Calculated properties

Compound & Case & Theory & Remark & Result \\
\hline
Si(100)-(2×1), with one NH2 and one H on each dimer, and every NH2 on the same side of the row & tetrakis(ethylmethylamido)hafnium adsorbed, 1.18 nm² cell, gas at 10 Pa & transition-state theory on optB88-vdW//r2SCAN+rVV10 & not checked against measurements; crowded by its periodic images & log₁₀ of the equilibrium fractional surface coverage of the undissociated molecule at 250 °C, reactions excluded -6.5 \\
bare TiN(100) & MoCl5 adsorbed on a full inhibitor layer of CF3C2H4SH (bound by CF3C2H4SH → C3H4SF3* + ½ H2; 5.6 per nm²), less one molecule per cell,, 1.78 nm² cell, gas at 10 Pa & transition-state theory on rev-vdW-DF2//r2SCAN+rVV10 & not checked against measurements; its electronic state is in doubt; with estimated vibrations & log₁₀ of the equilibrium fractional surface coverage of the undissociated molecule at 400 °C, reactions excluded -10.8 \\
OH-terminated amorphous HfO$_{2}$ (6.7 OH nm⁻²) & tris(cyclopentadienyl)lanthanum adsorbed on a full inhibitor layer of (dimethylamino)trimethylsilane (bound by SiMe3(NMe2) + H* → SiC3H9* + C2H7N; 2.5 per nm²), less one molecule per cell,, supercell area of 1.19 nm² & ωB97M-V//r2SCAN+rVV10 & not checked against measurements; one patch of a glass that a learned potential made & adsorption energy for molecular (undissociated) adsorption, negative if favorable -1.47 eV \\
bare Cu(111) surface & reaction 2 PC6H6O3* → PC6H6O2* + PC6H5O3* + HO* at a full inhibitor layer of phenylphosphonic acid (bound by PhPO3H2 → PC6H6O3* + ½ H2; 4.7 per nm²), supercell area of 1.48 nm² & transition-state theory on rev-vdW-DF2//r2SCAN+rVV10 & r2SCAN+rVV10 missed its lab check on layers' densities and losses; other bonds change too; the products may lie far above their lowest places; with estimated vibrations & common logarithm of the rate coefficient for the reverse process (per second) at 250 °C 9.9 \\
NH$_{2}$/NH-terminated amorphous Si$_{3}$N$_{4}$ (4.3 NH$_{2}$/nm², 4.3 NH/nm²) & tetrakis(dimethylamido)hafnium adsorbed on a full inhibitor layer of phenol (bound by phenol → C6H5O* + H*; 1.7 per nm²), supercell area of 1.16 nm² & r2SCAN+rVV10 & one patch of a glass that a learned potential made; the slab has a lower form & closest approach of the molecule's N to any surface H atom 2.35 Å; vertical distance of the precursor's Hf above the undisturbed layer's highest heavy atom -0.2 Å; Bader charge of the adsorbate 0.00 e \\
bare W(110) surface & reaction Hf(NMe2)4 → C8H23HfN4* + H* (by C-H scission; Hf(NMe2)4 = tetrakis(dimethylamido)hafnium) at a full inhibitor layer of butanethiol (bound by BuSH → C4H9S* + ½ H2; 6.1 per nm²), 1.48 nm² surface unit cell, gas-phase pressure of 10 Pa & transition-state theory on rev-vdW-DF2//r2SCAN+rVV10 & not checked against measurements; from a constrained structure, not a true saddle; the final products' energy is unknown; with estimated vibrations & log10 of net reaction events per site per second at 150 °C, disregarding competing reactions -89.0; log10 of net reaction events per site per second at 250 °C, disregarding competing reactions -73.3; log10 of net reaction events per site per second at 350 °C, disregarding competing reactions -62.6 \\
bare Ru(0001) surface & reaction [C6H17N2Si]* + HfCp2Me2 → Me* + [C6H17N2Si]Hf(C5H5)2Me* (HfCp2Me2 = bis(cyclopentadienyl)dimethylhafnium) at a full inhibitor layer of bis(dimethylamino)dimethylsilane (bound by SiMe2(NMe2)2 → SiC6H17N2* + ½ H2; 1.9 per nm²), less one molecule per cell,, 1.57 nm² surface unit cell, gas-phase pressure of 10 Pa & transition-state theory on rev-vdW-DF2//r2SCAN+rVV10 & not checked against measurements; from a constrained structure, not a true saddle; with estimated vibrations & log10(k/s⁻¹) from the adsorbed state at 250 °C -5.4 \\
bare Mo(110) surface & reaction C3H9Si* + H2 → C3H10Si + H* at a full inhibitor layer of (diethylamino)trimethylsilane (bound by SiMe3(NEt2) → C4H10N* + SiC3H9*; 1.3 per nm²), 1.54 nm² surface unit cell, gas-phase pressure of 10 Pa & transition-state theory on rev-vdW-DF2//r2SCAN+rVV10 & r2SCAN+rVV10 missed its lab check on layers' densities and losses; a barrierless path may exist; a lower path may exist; the adsorbed product is no minimum; the saddle may be that of another motion & log10 of net reaction events per site per second at 150 °C, disregarding competing reactions -4.7; log10 of net reaction events per site per second at 250 °C, disregarding competing reactions -3.1; log10 of net reaction events per site per second at 350 °C, disregarding competing reactions -2.2; log10 of net reaction events per site per second at 450 °C, disregarding competing reactions -1.4 \\
Si$_{0.5}$Ge$_{0.5}$(100) (2×1) with a single H on each atom of every dimer versus amorphous SiO$_{2}$, 4.1 OH/nm² & initial uptake of (cyclopentadienyl)tris(dimethylamido)hafnium with no inhibitor, at 10 Pa precursor & transition-state theory on r2SCAN+rVV10 (no better than guessing on published processes) & this method missed its lab check on sticking probabilities; first steps on ideal surfaces, not a film's selectivity; one patch of a glass that a learned potential made; the slab has a lower form; this approach missed its lab check on selectivity & decimal logarithm of the uptake-rate ratio H:SiGe to SiO$_{2}$ at 150 °C -2.7; decimal logarithm of the uptake-rate ratio H:SiGe to SiO$_{2}$ at 250 °C -3.5; decimal logarithm of the uptake-rate ratio H:SiGe to SiO$_{2}$ at 350 °C -3.9 \\
amorphous SiO2 with 4.1 OH per nm² & HfCl4 adsorbed on a full inhibitor layer of (dimethylamino)dimethyl(3,3,3-trifluoropropyl)silane (bound by SiMe2(C2H4CF3)(NMe2) + H* → SiC5H10F3* + C2H7N; 2.1 per nm²), 1.45 nm² cell, gas at 10 Pa & transition-state theory on optB88-vdW//r2SCAN+rVV10 & not checked against measurements; one patch of a glass that a learned potential made; the slab has a lower form; with estimated vibrations & log₁₀ of the equilibrium fractional surface coverage of the undissociated molecule at 250 °C, reactions excluded -6.2 \\
pristine NiAl(110) & reaction [C4H9S]* + Ru(EtCp)2 → EtCp* + [C4H9S]Ru(EtCp) (Ru(EtCp)2 = bis(ethylcyclopentadienyl)ruthenium) at a full inhibitor layer of butanethiol (bound by BuSH → C4H9S* + ½ H2; 6.5 per nm²), less one molecule per cell,, supercell area of 0.92 nm² & rev-vdW-DF2//r2SCAN+rVV10 & not checked against measurements; a lower path may exist; an inhibitor lifts off the surface, over an unknown barrier; from a constrained structure, not a true saddle; the reference layer relaxed to a lower form & saddle-point energy relative to the isolated reactants 5.70 eV; activation energy from the adsorbed state 6.41 eV \\
amorphous Al2O3 with 7.2 OH per nm² & trimethylindium adsorbed on a full inhibitor layer of (dimethylamino)trimethylsilane (bound by SiMe3(NMe2) + H* → SiC3H9* + C2H7N; 2.7 per nm²), less one molecule per cell,, 1.11 nm² cell & transition-state theory on rev-vdW-DF2//r2SCAN+rVV10 & not checked against measurements; one patch of a glass that a learned potential made; the slab has a lower form; with estimated vibrations & Arrhenius activation energy E$_{a}$,des for desorption of the intact molecule, T = 250 °C 1.05 eV; log10 of the rate constant for non-dissociative desorption in s⁻¹ at 150 °C 7.3; log10 of the rate constant for non-dissociative desorption in s⁻¹ at 250 °C 9.8; log10 of the rate constant for non-dissociative desorption in s⁻¹ at 350 °C 11.4 \\